- Al2Te3 (#167): r²SCAN+rVV10 net magnetization 0.0 μ_B/atom